First-principles data

DFT-PBEsol predicts that CaFeSb2O6 (R3) has a volume of 13.2 Å³ per atom. DFT-HSE06 gives RuIn₃ (P4₂/mnm, no. 136) a volume of 22.3 Å³ per atom.